indium gallium aluminum phosphide (InGaAlP$_{3}$) (No. 44), +3% equibiaxial strain in (001), other strain components zero by PBEsol → lowest optical phonon at the zone centre (negative if imaginary) 77.19 cm⁻¹
Al$_{2}$NP (No. 156), under +6.75% shear between [0001] and [1$\bar{1}$00] by r2SCAN → lowest optical phonon at the zone centre (negative if imaginary) 158.1 cm⁻¹
calcium scandium tantalum oxide (Ca$_{2}$ScTaO$_{6}$) (No. 123) by PBE → lowest optical phonon at the zone centre (negative if imaginary) -137.0 cm⁻¹
Ti (P6/mmm), at 4 GPa by rev-vdW-DF2 → lowest optical phonon at the zone centre (negative if imaginary) 130.9 cm⁻¹
SiO$_{2}$ (No. 182) by SevenNet-0+D3(BJ) (machine-learned potential) → lowest optical phonon at the zone centre (negative if imaginary) -26.98 cm⁻¹
GeSe, sheet, +0.75% biaxial strain in its plane by PBE → lowest optical phonon at the zone centre (negative if imaginary) 73.63 cm⁻¹
MoSi2-type AlAu2 (I4/mmm) by CHGNet 0.3.0 (machine-learned potential) → lowest optical phonon at the zone centre (negative if imaginary) 38.67 cm⁻¹
Hg$_{3}$S$_{2}$Se (No. 156) by PET-MAD-S 1.6+D3(BJ) (machine-learned potential) → lowest optical phonon at the zone centre (negative if imaginary) 14.45 cm⁻¹
cubic Heusler Ni$_{2}$MnGa by PBE → lowest optical phonon at the zone centre (negative if imaginary) 162.1 cm⁻¹
Sc$_{3}$C$_{2}$I (No. 164) by r2SCAN → lowest optical phonon at the zone centre (negative if imaginary) 69.31 cm⁻¹
TaSi4C5 (P3m1) by PET-OMat-S (machine-learned potential) → lowest optical phonon at the zone centre (negative if imaginary) 77.89 cm⁻¹
CaCNAs (No. 160) by MACE-MPA-0 (machine-learned potential) → lowest optical phonon at the zone centre (negative if imaginary) 115.2 cm⁻¹